At the rev-vdW-DF2 level, the band of the Hf-N stretch of N bonded to two C and Hf (mixed with the rock of CH3 bonded to N; the 2nd highest in wavenumber of 3 such; one mode per cell) at the reacting site after the step O-H* + Hf(NEtMe)4 → O-Hf(NEtMe)3* + HNEtMe on amorphous SiO2 with 4.1 OH per nm² (1.5 nm² cell) (remark: not checked against measurements; one small patch, and a learned potential made the glass; the product may have lower forms) shows an infrared intensity (per cell, field normal to the surface) of 0.8 km/mol.
According to r2SCAN-D4//ωB97X-D3(BJ), gaseous InCl3(PH3) (name: trichloro(phosphine)indium) (remark: not checked against measurements) has a vertical ionization energy of 10.16 eV, a vertical electron affinity of 0.52 eV, an adiabatic electron affinity (the anion is in loosely held pieces) of 1.95 eV and an anion vertical detachment energy (the anion is in loosely held pieces) of 3.59 eV.